Computed values

When off-center Cl on the Al site in tetragonal Al<sub>4</sub>Ca (I4/mmm) (Al site, Wyckoff position 4d) is calculated with r2SCAN, the relaxation volume in a 180-site supercell is 8.3 Å^3, the separation between the defect atom and its nearest Al neighbour is 2.43 Å and the off-centre displacement of the Cl defect atom from its site is 1.50 Å.
We ran PBEsol ΔSCF on HSE06 geometries on an O atom (bonded to 2 Si at 1.68 to 1.69 Å with an angle of 116°; 2.1 Å into the amorphous Si3N4 from the interface) in a stack of SiO2 on Si3N4 (model 2) (remark: atoms' shifts narrowly missed their lab check; one small model of the interface; includes this model's interface dipole) and found that its O 1s core-electron binding energy shift (ΔCEBE), with the a-SiO<sub>2</sub> interior average set to zero is -0.73 eV, its initial-state contribution to the O 1s core-level shift relative to the mean line inside the amorphous SiO<sub>2</sub> is 0.07 eV and its final-state (relaxation) component of the O 1s chemical shift referenced to the mean peak position inside the amorphous SiO<sub>2</sub> is -0.80 eV.
When the 180° ferroelectric domain wall parallel to (100) in the polar orthorhombic (Pca2_1) phase of ZrO<sub>2</sub> (ε<sub>biaxial</sub> = +2% in the plane perpendicular to the polar axis, tetragonal pattern preserved, polar layers in register) is calculated with r2SCAN (remark: not checked against measurements), the domain-wall energy is 138.2 mJ/m², the barrier to translate the whole wall by one step with each O remaining in its original cation tetrahedron is 73.7 mJ/m² and the change in polarization across the wall, with oxygen staying in its cation tetrahedron is 84.7 μC cm⁻².
We ran LAK on r2SCAN geometries on an O atom (bonded to 2 In and 1 Ga; 3.49 Å from the defect) at an O vacancy holding one H (charge -1; as H on metal; the missing O was bonded to 3 In and 1 Ga; nearest metals In at 1.6 Å, In at 1.8 Å, In at 2.2 Å, Zn at 3.5 Å and Ga at 3.6 Å) in amorphous InGaZnO4 (remark: such values missed their lab check; a learned potential made the glass; metals trap two of the electrons, and in HSE06 such forms are almost never as stable as charge +1) and found that its ¹⁷O quadrupolar coupling constant C_Q is 4.74 MHz.
When the reaction Ti(N(CH3)2)(Cp)* → Ti(N(CH3)2)* + (Cp)* on Si-terminated TiSi(210) (axes b < c < a) is calculated with harmonic transition-state theory on RPBE//rev-vdW-DF2, the log₁₀ of the forward rate constant k<sub>f</sub> (s⁻¹) at 200 °C is -8.9, the log₁₀ of the forward rate constant k<sub>f</sub> (s⁻¹) at 300 °C is -5.0, the log₁₀ of the forward rate constant k<sub>f</sub> (s⁻¹) at 400 °C is -2.2 and the base-10 logarithm of the per-site reverse rate constant in s⁻¹ at 300 °C and unit coverages is 6.0.
We ran ωB97M-V/SMD//B3LYP-D4 on the first intermediate in the aqueous cleavage of the Si-Si bond of SiH2(SiH3)-SiH3 (a cluster model of silicon) by HF2⁻ (3 further explicit waters, etchant at 1 mol/L, associative path; at this point: adduct) and found that its Si(central)–Si(leaving) Wiberg index is 0.97, its intrinsic atomic orbital (IAO) charge on the Si center is 0.48 e, its leaving-silicon IAO charge is 0.33 e and its Si-F Wiberg bond order (new bond) is 0.26.
When the reactant complex of the gas-phase oxidative addition Ir(C2H4)Cp + CH3CH2I → Ir(C2H4)(C2H5)CpI (singlet spin state) is calculated with PW6B95-D3(BJ)//ωB97X-D3(BJ) (remark: not checked against measurements), the enthalpy minus the summed enthalpies of the isolated reactants, all at 298 K is -100.8 kJ/mol.
When an O atom (bonded to 2 In and 1 Ga; 2.84 Å from the defect) at an O vacancy holding one H (charge +1; as H on metal; the missing O was bonded to 1 In and 3 Ga; nearest metals Ga at 2.0 Å, In at 2.3 Å, Ga at 2.4 Å, Ga at 2.9 Å and In at 3.6 Å) in amorphous InGaO_x (In/Ga = 1/5) is calculated with LAK on r2SCAN geometries (remark: such values missed their lab check; a learned potential made the glass), the ¹⁷O quadrupolar coupling constant C_Q is 4.42 MHz.
We ran r2SCAN + one-dimensional multiphonon theory with HSE06 coupling on interstitial C in monoclinic HfO2 (P21/c) (net spin 0 μB at charge 0 and 1 μB at charge -1, in a metastable form at charge -1) (remark: a lower electronic state was found; one charge is never the lowest (negative U); from an extrapolated curve; such values missed their lab check badly, and real capture can be far faster) and found that its electron capture cross-section σ<sub>n</sub> at 300 K via direct multiphonon emission, defect charge q = 0 before capture is 4.5e-17 cm².
We ran a collision-limit estimate on r2SCAN-D4//PBE0-D3(BJ) on the gas-phase reaction AsH2(NH2) → AsH2 + NH2 (remark: not checked against measurements) and found that its log10 of the upper limit to the high-pressure-limit rate constant (s⁻¹) at 200 °C is -9.9, its log10 of the upper limit to the high-pressure-limit rate constant (s⁻¹) at 300 °C is -5.1 and its log10 of the upper limit to the high-pressure-limit rate constant (s⁻¹) at 400 °C is -1.7.
When Ruddlesden-Popper Sr4Ti3O10 ((001) film at +3% biaxial strain, space group Aea2, the ideal Ruddlesden-Popper cell's axes a ≤ b) is calculated with PBEsol on r2SCAN+rVV10 geometries (remark: not checked against measurements; the Ruddlesden-Popper cell can't hold tilts that may lower it), the mean Z*<sub>aa</sub>(Sr) is 2.49 e, the average Z*<sub>bb</sub>(Sr) is 2.49 e, the site-averaged BEC of Sr along c is 2.64 e, the mean Z*<sub>aa</sub>(Ti) is 5.95 e, the average Z*<sub>bb</sub>(Ti) is 5.95 e and the site-averaged BEC of Ti along c is 6.12 e.
When a Cl interstitial (Cl<sub>i</sub>) in cubic Dy<sub>2</sub>O<sub>3</sub> (using elemental reference phases for the atomic chemical potentials) is calculated with r2SCAN with HSE06 band edges (remark: a lower state may be missing; the guest may have taken a host atom's site; the guest's 4f shell is frozen; not checked against measurements), the midgap formation energy is 1.72 eV and the stable charge state q at midgap E<sub>F</sub> is -1 e.
When an O atom (bonded to 4 Zn at 1.92 to 2.15 Å) in amorphous In-Zn oxide (In:Zn = 1:3) (defect-free, quenched sample 3) is calculated with LAK on r2SCAN geometries (remark: such values missed their lab check; a learned potential made the glass), the ¹⁷O quadrupolar coupling constant C_Q is 3.00 MHz.
We ran r2SCAN on P on F's site in CaF2 (Fm-3m) and found that its net atomic charge of P from Bader analysis, defect charge state +6 is 4.03 e, its net atomic charge of P from Bader analysis, defect charge state +4 is 2.33 e, its net atomic charge of P from Bader analysis, defect charge state +2 is 0.83 e, its net atomic charge of P from Bader analysis, defect charge state +1 is 0.10 e, its net atomic charge of P from Bader analysis, defect charge state 0 is -0.58 e and its net atomic charge of P from Bader analysis, defect charge state -1 is -1.23 e.
When the reaction Mo(CO)6 → Mo(CO)5* + CO* at a full inhibitor layer of HCOOH (bound by HCOOH → CHO2* + ½ H2; 7.2 per nm²), less one molecule per cell, on bare Mo(110) (1.54 nm² cell) is calculated with r2SCAN+rVV10 (remark: not checked against measurements; the inhibitors move aside, over an unknown barrier; the top may be a constrained point on the way into the layer), the apparent activation energy relative to the separated reactants is 0.82 eV and the TS energy on the inhibited surface relative to that on the uninhibited surface, each at its best site is 6.14 eV.
We ran optB88-vdW//rev-vdW-DF2 on the reaction RuH(PF3)2* → RuH(PF3)* + PF3* on Ru/Si-terminated CsCl-type RuSi(110) (remark: the same calculation in rev-vdW-DF2 missed its lab check) and found that its intrinsic activation energy of the surface step, from the adsorbed reactant is 0.97 eV.